First-principles data

Formula, Space group, System, Theory, Remark, Result
MgPtP, P-6m2, -, SevenNet-l3i5 (machine-learned potential), -, min. optical phonon freq. at Γ (imag. as negative) -26.30 cm-1
YRh4P3, P4/mmm, -, PBEsol, -, single-crystal elastic constant C33 344.8 GPa; single-crystal elastic constant C44 72.57 GPa; Poisson's ratio (Voigt–Reuss–Hill average) 0.307; longitudinal wave velocity of the polycrystalline aggregate 6.212 km s⁻¹; transverse sound velocity vt of the polycrystalline aggregate 3.278 km s⁻¹; elastic-constant Debye temperature TD 446.3 K
NaMoTl2F6, Fm-3m, -1% biaxial strain in the (111) plane, r2SCAN+rVV10, -, "largest atomic spin magnetic moment 1.950 μB; strain energy per atom 0.695 meV per atom; average in-plane normal stress (+ tensile, − compressive) -0.719 GPa"
zinc-blende AlSb, -, +1% uniaxial deformation along [110], PBEsol+D3(BJ), -, min. optical phonon freq. at Γ (imag. as negative) 327.3 cm-1
Ta4Ni3, P6/mmm, -, LDA, -, DOS near EF (about ±0.2 eV) 0.919 states/eV per atom
CsGaNH, P3m1, -, PBEsol, -, enthalpy of formation -0.1 eV/atom
LuF3, Pm-3m, relaxed from Pm-3m, r2SCAN+D3(BJ)-ATM, -, volume per atom 19 Å^3/atom
Ba2RuAlO6, Fm-3m, +3% [110]/[001] shear strain, HSE06, not the ground state, largest atomic spin magnetic moment 1.770 μB; strain energy per atom 4.677 meV per atom; shear stress τ 4.106 GPa
SrTiIrGa, F-43m, -, HSE06, -, calculated bandgap 1.0 eV
Mg2CdSe2Te, Cmc2_1, -, PET-MAD-S 1.6 (machine-learned potential), -, enthalpy of formation -1.1 eV/atom
CdSnSeO6, P312, -, DD-RSH-CAM, -, calculated bandgap 4.3 eV
BaRaCaSeO6, F-43m, -, PBEsol+D3(BJ), -, εs 15